Q: What does a tunnelling model on r²SCAN (VASP, relaxed) give for the P-doped a-Ti0.50Si0.50/Si contact (wide sample 6, dopant on Si site 5 in plane 1, coordination: 1 Ti + 4 Si)?
A: The log10 of the specific contact resistivity in Ω·cm² is -9.19.

Task: estimate the r²SCAN (VASP, relaxed) result for As for Si in plane 1 (site 1, with 3 Ti and 3 Si as neighbours) at a contact of amorphous Ti0.50Si0.50 on Si, sample 11.
Answer: segregation energy relative to the bulk -0.848 eV, ΔΦBn -0.00764 eV and V_doped − V_undoped 0.168 Å^3

Q: What does PET-MAD (a learned potential) give for the Σ9(221) GB in Mo?
A: The EGB is 2.01 J/m^2 and the excess free volume is 0.199 Å.

Task: estimate the PET-MAD (a learned potential) result for the C diffusion hop along the S_O–Si⁴⁺–O path in Si(001)/SiO2 interface model B (around site 13, ∠Si–O–Si = 138° and 131°) at a strain of -3.0%.
Answer: formation energy referenced to the atom in crystalline Si 3.72 eV and energy difference for the hop (final minus initial) 1.05 eV

Q: What does r²SCAN (our DFT code, unrelaxed, spin orbit: False) give for In for Ge in plane 2 (site 3, with 3 Ge and 1 Si as neighbours) at a contact of amorphous Ti0.50(Si,Ge)0.50 on Si0.5Ge0.5, sample 21?
A: The segregation energy relative to the bulk is -0.524 eV and the ΔΦBn is 0.229 eV.

Q: What does r²SCAN (VASP, on a learned potential's structure, mesh ang: 32) give for a Σ3(111) grain boundary in Mo with C in hole 1?
A: The segregation energy normalised per defect is -2.11 eV.

Task: estimate the r²SCAN (our DFT code, relaxing) result for the Cu Σ27(115) GB with Si segregated to interstitial position 1.
Answer: segregation energy normalised per defect 0.0483 eV, EGB 0.85 J/m^2, excess free volume 0.880 Å and grain boundary specific resistivity 0.3539 fΩ m²

Task: estimate the PET-MAD (a learned potential) result for the Si²⁺–O–Si⁴⁺ migration pathway for Se across bridge #21 (150° angle at O) at the Si(001)–SiO2 interface (model B) subjected to -1.5% strain.
Answer: energy difference for the hop (final minus initial) 0.271 eV and activation barrier Ea for the diffusion jump 0.64 eV

Q: What does PET-MAD (a learned potential, unrelaxed) give for a-Ti0.50Si0.50/Si contact sample #18 with Si-site Se in the film (site #10, neighbors 4 × Ti, 2 × Si)?
A: The segregation energy relative to the bulk is -2.18 eV.

Q: What does a tunnelling model on r²SCAN (VASP, relaxed, spin orbit: False) give for Sn for Si in the film (site 2, with 5 Ti and 2 Si as neighbours) at a contact of amorphous Ti0.50Si0.50 on Si, sample 4?
A: The log10 of the specific contact resistivity in Ω·cm² is -9.38.

Task: estimate the the mean of r²SCAN and BEEF-vdW result for O2 interacting with the Ir(111) slab carrying 1/2 ML of chemisorbed oxygen (remark: may be unconverged).
Answer: surface work function φ prior to O2 adsorption 6.22 eV

Q: What does HSE06 (CP2K, on a learned potential's structure) give for the Si⁰→Si²⁺→O migration step of B in the Si(001)/SiO2 interface structure (entry 34 of model A, with Si–Si = 2.38 Å and ∠(Si–O–Si) = 142°)?
A: The energy difference for the hop (final minus initial) is -0.147 eV and the activation barrier Ea for the diffusion jump is 0 eV.